First-principles data

[HISS] interstitial H near the a-La2O3/a-HfO2 interface, 6.3 Å into the amorphous La2O3 from interface 2, bonded to 1 O at charge +1, bonded to 4 La at charge -1 (remark: one site in one model; its depth differs with its charge; the same calculation in HSE06 missed its lab check): transition level above valence band of amorphous La2O3 (+1/-1) = 3.68 eV
[DFT (r2SCAN)] heavily Te-doped In2O3 (Ia-3) with 3.12% substitution on the In sublattice (9.5×10²⁰ cm⁻³), periodic array of neutral dopants, site beside 6 O, at the undoped r2SCAN lattice, second-lowest competing form, moved to the site beside 6 O, site symmetry 2 (remark: not checked against measurements): energy relative to the preferred form with site symmetry 3 = 0.16 eV, mean nearest-neighbor distance of Te = 2.184 Å, shortest nearest-neighbor distance of Te = 2.092 Å, longest nearest-neighbor distance of Te = 2.250 Å, displacement of Te from the lattice site = 0.02 Å
[DFT-PBEsol] Ca/Ti co-substituted wurtzite AlN with cation-site fractions of 8.33% Ca and 8.33% Ti, (0001) film at -1% biaxial strain, one quasi-random Al40Ca4Ti4N48 cell, lowest unconstrained path found for polarization reversal in 48 formula units (remark: not checked against measurements): switching barrier = 82.7 meV per formula unit
[DFT-PBEsol] hydroxylated m-HfO2(-111) with 2.3 terminal and 2.3 bridging OH groups per nm², band of the symmetric C-H stretch of CH3 bonded to S (one mode per cell) at the reacting site after the step OH* + MeSO3H → O3SMe* + H2O, 1.3 nm² cell (remark: such values missed their lab check in r2SCAN+rVV10; the product may have lower forms): harmonic wavenumber = 2981 cm-1
[HISS] α-Al2O3 [R-3c], Hf on Al's site next to interstitial H, net spin 0 μB at charge +2 and 1 μB at charge +1, in a metastable form at charge +1 (remark: one charge is never the lowest (negative U); the pair isn't bound at some charges; such values missed their lab check): vertical emission energy if radiative (electron capture at charge +2) = 0.95 eV, vertical photoionization energy (electron release from charge +1) = 3.34 eV, vertical emission energy if radiative (hole capture at charge +1) = 6.11 eV, vertical photoionization energy (hole release from charge +2) = 8.49 eV
[hybrid DFT (HSE06)] rutile titanium(IV) oxide [P42/mnm], Tc replacing Ti, charge -2, spin 3/2, about Cs symmetry, nucleus: Ti with 6 O at 1.87 to 2.02 Å, 3.56 Å from the atom with the most spin (remark: hardly checked against measurements for such a metal; this charge is never the stable one; the orbital term is left out, and may be large): axial ⁴⁷Ti hyperfine coupling b (A∥ = a + 2b) = -0.46 MHz
[HSE06 on r2SCAN+rVV10 geometries] polar orthorhombic (Pca21) ZrO2 with Al on 3.12% of the cation sites and Cl on 1.56% of the anion sites, stress-free, one quasi-random Zr31AlO63Cl cell, uniform polarization reversal with oxygen crossing the cation planes, through Pbcm: calculated band gap (at the transition state) = 5.34 eV
[RPBE//r2SCAN+rVV10] initially bare Ag(111), after adsorbing 4.6 O per nm², reaction H2O(g) → O(surface) + H2(g), 0.86 nm² cell (remark: r2SCAN+rVV10 missed its lab check; a rebuilt layer, which a real surface needn't reach): mean reaction energy (from zero up to this coverage) = 2.29 eV
[r2SCAN+rVV10//rev-vdW-DF2] dissociation of adsorbed CH2CCC to adsorbed CHCCC and H on Sc/Si-terminated ScSi(010) (unit cell with c < a < b) (remark: the same calculation in rev-vdW-DF2 missed its lab check): activation barrier from the adsorbed reactant = 1.17 eV
[harmonic transition-state theory on r2SCAN+rVV10//rev-vdW-DF2] splitting of adsorbed TaBr5 into adsorbed TaBr4 and one bromine adatom on Al-terminated Al3Ta(110) with aluminum predeposited at an areal density of 17.2 atoms/nm², 1.4 nm² cell (remark: the same calculation in rev-vdW-DF2 missed its lab check on clean surfaces' barriers; the saddle has no imaginary mode on a rigid slab; may be too fast, as any rise to the separated fragments isn't counted): log10 of the forward rate constant in s⁻¹ (200 °C) = 12.4, log10 of the forward rate constant in s⁻¹ (300 °C) = 12.3, log10 of the forward rate constant in s⁻¹ (400 °C) = 12.2, log10 of the reaction probability per collision from the gas (300 °C) = 0.0
[HISS] zinc monoxide (ZnO), C replacing O, net spin 2 μB at charge 0 and 1 μB at charge -1: mass-weighted displacement ΔQ between the charge states (0/-1) = 2.93 amu^½ Å, largest displacement of an atom between the charge states (0/-1) = 0.15 Å
[TASK on r2SCAN geometries] c-SrTiO3:F (Pm-3m) with F_O on 2.08% of O sites, 1.0×10²¹ cm⁻³, periodic array of neutral dopants, at the undoped r2SCAN lattice, no spin-orbit coupling (remark: not checked against measurements; forms that distort the whole host were lower): Fermi level above the conduction band edge = 0.136 eV
[r2SCAN+rVV10] 5-coordinate surface site on α-AlF3(01-12), ligand transfer F* + SOCl2 → Cl* + SOFCl, which hands Cl to a top Al atom (originally bonded to 5 F), 1.92 nm² cell (remark: this method missed its lab check on barriers; a higher saddle may lie on the way; a lower path may exist; the barrier may be largely the molecule's release from another site; the ligand ends on another atom): overall barrier (largest rise from any state to a later one, desorption included) = 1.81 eV
[hybrid DFT (HSE06)] tetragonal P42/nmc ZrO2 with Ba and Ta substituting 6.25% and 12.5% of the cations, respectively, stress-free, one quasi-random Zr26Ta4Ba2O64 cell (remark: not checked against measurements; the tetragonal cell is distorted, and is tetragonal only on average): mean optical permittivity = 4.73
[RPBE] a single Ta adatom at a close-packed step of fcc Co(100) (remark: the adatom is metastable, as it's lower once it enters or rearranges the surface): distance to the nearest Co atom (at the step's foot) = 2.39 Å, Bader charge (at the step's foot) = 0.77 e, magnitude of its Hirshfeld spin moment (at the step's foot) = 0.83 μB
[RPBE//rev-vdW-DF2] reaction Ni(CH3CH(CH3)NCHCHNC(CH3)CH3)* → Ni* + CH3CH(CH3)NCHCHNC(CH3)CH3* on Ni/Si-terminated NiSi(010) (axes b < a < c) (remark: may include a sideways shift of the top layer, which this method favours; only an estimate, as no saddle converged): activation barrier from the adsorbed reactant = 0.81 eV
[HSE06 ΔSCF on r2SCAN+rVV10 geometries] low-cristobalite SiO2 (101) facet carrying trimethylsilyloxy groups at 2.4/nm² and OH at 2.4/nm², Zn atom (in a molecule with no bond to the surface; bonded to 2 C) of intact adsorbed ZnEt2, coverage 0.61 per nm² (remark: its lab check passed, but had no case like this; one of several forms of this termination; its calibration, in a metal, may not carry over): core-level Zn 2p3/2 binding energy (from the vacuum level of the adsorbate-free surface, calibrated to one measured line) = 1026.77 eV
[HSE06 on r2SCAN geometries] cubic boron monoarsenide (BAs) [F-43m], substitutional O on the As site at the B-core 90° Shockley partial, Burgers vector 1/6⟨112⟩, line along ⟨110⟩, glide plane (111), core structure: glide set, with the double-period reconstruction, one defect per 13.5 Å of line (remark: the same calculation in r2SCAN missed its lab check in Si; includes the potential of a charged line, which depends on the cell; an electronic state is unsure): binding energy to the dislocation (positive if they attract, Fermi level 0.13 eV above the valence band) = 2.64 eV, binding energy to the dislocation (positive if they attract, Fermi level 0.98 eV above the valence band) = 2.10 eV
[DFT (r2SCAN)] 4H-carborundum [P63mc], B replacing Si complexed with Be replacing Si, 4H polytype, charge -1, C1 symmetry, local vibrational mode: the 2nd highest of 3, mostly of atoms other than the defect's B and Be, in a phonon gap (remark: its lab check passed, but had no case like this): isotope shift of the harmonic wavenumber (¹⁰B in place of ¹¹B at the defect's B) = 0.7 cm-1
[r2SCAN on HSE06 geometries] cubic carbon (C) [Fd-3m], Pd at a substitutional site, charge -2, spin 1, about C3v symmetry, nucleus: C with 4 C at 1.54 to 1.56 Å, 2.97 Å from the atom with the most spin, mean of 3 alike (remark: in a test radical the isotropic part was over 25% off the all-electron value): isotropic ¹³C hyperfine coupling a = 6.00 MHz, axial ¹³C hyperfine coupling b (A∥ = a + 2b) = -0.49 MHz
[optB88-vdW//rev-vdW-DF2] reaction CH2C(C)CH* → CH2CC* + CH* on Al/Cu-terminated θ-CuAl2(101) (remark: the same calculation in rev-vdW-DF2 missed its lab check): activation barrier from the adsorbed reactant = 1.49 eV
[binary-encounter-Bethe (BEB) theory on G0W0 levels//ωB97X-D3(BJ)] gaseous TeH(SiMe3), name: hydrido(trimethylsilyl)tellurium (remark: not checked against measurements): electron energy at the peak of the ionization cross section = 61 eV
[DD-r2SCAN] gallium monophosphide (GaP), Zn replacing Ga complexed with a P vacancy defect, in its lowest form at each charge (remark: not checked against measurements): lowest principal value of the elastic dipole (positive if it expands the crystal) (charge 0) = -10.3 eV, middle principal value of the elastic dipole (positive if it expands the crystal) (charge 0) = -2.5 eV, highest principal value of the elastic dipole (positive if it expands the crystal) (charge 0) = -1.6 eV
[DFT (r2SCAN)] orthorhombic iridium monosilicide (IrSi) [Pnma], F_i diffusion, at rest F takes a site of Si and pushes that atom out, at the highest saddle for diffusion in three dimensions, F next to 2 Si and 3 Ir: vibrational energy ħω of F in the fixed host (lower of two modes across the path) = 23 meV, vibrational energy ħω of F in the fixed host (higher of two modes across the path) = 46 meV
[transition-state theory with Eckart tunneling on PW6B95-D3(BJ)//ωB97X-D3(BJ)] insertion channel of the gas-phase GeH2 + SiCl4 reaction leading to GeH2ClSiCl3 (remark: the same calculation in ωB97M-V missed its lab check on rates; may be far slower at low pressure): log10 of the rate constant in cm³ molecule⁻¹ s⁻¹ (100 °C, high-pressure limit) = -14.2, log10 of the rate constant in cm³ molecule⁻¹ s⁻¹ (200 °C, high-pressure limit) = -14.0, log10 of the rate constant in cm³ molecule⁻¹ s⁻¹ (300 °C, high-pressure limit) = -13.9, log10 of the rate constant in cm³ molecule⁻¹ s⁻¹ (400 °C, high-pressure limit) = -13.8
[ωB97M-V/C-PCM//B3LYP-D4] water-induced In–As bond scission in aqueous In(OH)2(H2O)-AsH2 (a molecular model of InAs), no further explicit waters, etchant at 1 mol/L, hydrolysis (remark: this method missed its lab check; the metal has fewer neighbors than in many solids, so may react far more easily than its film; the metal may hold too few waters; ωB97M-V's barriers on metals are below measured ones): Gibbs energy barrier at 25 °C (largest rise from the reactants or any minimum reached first) = 126.0 kJ/mol, log10 of the Eyring rate per bond in s⁻¹ (25 °C, in pure water) = -9.3
[RPBE] Ru substituted for Co in the [1-10]-tilt Σ9 (221) symmetric grain boundary of fluorite CoSi2, one solute atom per 1.27 nm² (remark: not checked against measurements): segregation energy from a substitutional site in bulk CoSi2 (negative if bound) (most stable site) = -0.66 eV
[r2SCAN+rVV10] clean Cu(111), C atom (in CH3; bonded to 3 H, and to 3 Cu of the surface) of the adsorbed product of the step Pt(MeCp)Me3 → Pt(MeCp)Me2* + Me*, coverage 1.14 per nm² (remark: the product may have lower forms): bond length C-H = 1.10 Å, shortest bond length C-Cu (to the surface) = 2.21 Å, longest bond length C-Cu (to the surface) = 2.25 Å, height above the adsorbate-free surface's top heavy atom = 1.8 Å
[G0W0@ωB97X-D3(BJ)//ωB97X-D3(BJ)] gaseous Rh(NMe2), name: (dimethylamido)rhodium (remark: not checked against measurements): binding energy of occupied level 7 (counted from the highest, with levels of like energy grouped) = 8.5 eV, binding energy of occupied level 8 (counted from the highest, with levels of like energy grouped) = 9.9 eV, binding energy of occupied level 9 (counted from the highest, with levels of like energy grouped) = 11.4 eV, binding energy of occupied level 10 (counted from the highest, with levels of like energy grouped) = 12.0 eV, binding energy of occupied level 11 (counted from the highest, with levels of like energy grouped) = 12.9 eV, binding energy of occupied level 12 (counted from the highest, with levels of like energy grouped) = 13.6 eV
[r2SCAN ΔSCF on r2SCAN+rVV10 geometries] hydroxylated β-Ga2O3(010), with 5.8 terminal OH and 5.8 bridging OH per nm², C atom (in C2H3O2; bonded to 2 O and C) of the adsorbed product of the step OH* + AcOH → OAc* + H2O, coverage 0.73 per nm² (remark: not checked against measurements; the product may have lower forms): initial-state part of the C 1s shift (relative to C bonded to 2 O and C in gaseous AcOH) = 0.23 eV
[HSE06 on r2SCAN geometries] non-crystalline In-Ga oxide of metal composition In:Ga = 1:5, O atom (bonded to 3 Ga; 2.78 Å from the defect) at an O vacancy holding one H (charge -1; as H on metal; the missing O was bonded to 1 In and 2 Ga; nearest metals Ga at 1.7 Å, In at 1.9 Å, Ga at 2.1 Å, Ga at 3.1 Å and Ga at 3.6 Å) (remark: such values missed their lab check; a learned potential made the glass; metals trap two of the electrons, and in HSE06 such forms are almost never as stable as charge +1): quadrupole coupling C_Q of ¹⁷O = 4.62 MHz
[rev-vdW-DF2 on r2SCAN+rVV10 geometries] amorphous phase of As2Se3, reaction Se-Se + H2O → Se-OH + H-Se of one molecule with one Se-Se bond, at one 2.36 Å bond picked for a low product, with the attacked Se bonded to 1 Se and 1 As, and the leaving Se to 1 Se and 1 As at an angle of 108° to the bond (remark: barely checked against measurements; a learned potential made the glass; other bonds change too; probably about 0.2 eV too low, to judge by coupled cluster on molecules; the highest of 2 saddles; a higher saddle may lie on the way): transition-state energy (relative to the free gas and the empty glass) = 1.61 eV, activation barrier (from the molecule's lowest state beside the bond) = 2.09 eV